DFT results

With r²SCAN+rVV10, we obtain for initially bare (111)-oriented Cu2O after a surface uptake of 4.8 × 10¹⁴ HBr/cm² (1.24 nm² cell) (remark: a rebuilt layer, which a real surface needn't reach; from a provisional projection) a mean ICOHP of the intact back bonds to Cu, O before the modification (surface Cu bonded to 1 Br of the added atoms) of -1.29 eV and a mean ICOHP of the intact back bonds to Cu, O after the modification (surface Cu bonded to 1 Br of the added atoms) of -1.07 eV.